Calculated properties

* hexagonal Mg1 Pb1 (space group P6₃/mmc, no. 194): DFT-PBE average volume per atom 28.8 Å3/atom
* tetragonal Bi2 Sn1 Te4 (space group I-4m2, no. 119), at a pressure of 3 GPa: GFN1-xTB (tight binding) average volume per atom 29.2 Å3/atom